Simulation summary

HSE06 predicts that CrSi (P4/nmm) has a computed band gap of 0.00 eV. Experiment gives CrSi (P213) a band gap of 0 eV (metallic, no gap).
HSE06 gives a (100)-oriented surface of TiSiC2 (No. 115) (4.8 Å thick film) a computed band gap of 0.00 eV.
HSE06 predicts that a thin film exposing the (010) face of RuCuO4 (thickness ≈ 9 Å, indexed as {100} in the underlying tetragonal cell, Se substituted for the outermost O) has a computed band gap of 0.00 eV.
HSE12 predicts that the (001) surface of LaPb (I41/amd) (16.6 Å film) has a computed band gap of 0.00 eV.